When Co3V (111) (space group Pm-3m) (8.0 Å thick film) is calculated with GGA-PBEsol (remark: doubtful), the calculated band gap is 0.0 eV.

We ran HSE on the (100) surface of Rh3Pt7 (space group C2/m) (6.9 Å film) and found that its calculated band gap is 0.0 eV.

We ran HSEsol on Ni8Co3 (100) (space group C2/m) (11.3 Å thick film) and found that its calculated band gap is 0.0 eV.

We ran GGA-PBEsol on TiLu2O5 (space group Cmcm) and found that its calculated band gap is 3.0 eV.

When the (110) surface of ScV4Ru5 (space group P4/mmm) (8.5 Å film) is calculated with HSE, the calculated band gap is 0.0 eV.

We ran HSEsol on Ni3B (100) (space group Cmcm) (4.1 Å thick film) and found that its calculated band gap is 0.0 eV. Experiment gives bulk Ni3B (Pnma) a band gap of 0 eV (a metal, no gap).

We ran HSE06+D3 on Al2GaSe3 (space group C2/m) (remark: doubtful: the cell may not be fully relaxed) and found that its calculated band gap is 2.5 eV.

When GaVHf (100) (space group P4/nmm) (7.4 Å thick film) is calculated with HSE, the calculated band gap is 0.0 eV.

When the (10-10) surface of beta-Nb2C (space group P-31m) (10.9 Å film) is calculated with HSE, the calculated band gap is 0.0 eV. Measurements on bulk NbC0.5 (alloy, orthorhombic) find a band gap of 0 eV (a metal, no gap).

When LiCN (space group Pnma) is calculated with HSE, the calculated band gap is 7.5 eV.

When ordered Sr2Si0.75Ge0.25O4 (space group P1) is calculated with HSE, the calculated band gap is 6.0 eV.

We ran HSE on the (10-10) surface of MgAu4CuAl2 (space group R-3m) (5.1 Å film) and found that its calculated band gap is 0.0 eV.

We ran BEEF-vdW on InZnZr2 (100) (space group I4/mmm) (10.8 Å thick film) and found that its calculated band gap is 0.0 eV.

We ran SCAN0 on CdCu2GeTe4 (space group C2) and found that its calculated band gap is 1.1 eV.

We ran PBEsol+DMFT on the (110) surface of FePt4 (space group I4/m) (4.3 Å film) and found that its calculated band gap is 0.0 eV.

When a thin film exposing the (100) face of InAu4Pd (ca. 9 Å thick, in the ordered crystal's own setting, outermost Au sites occupied by Cu) is calculated with HSE, the calculated band gap is 0.0 eV.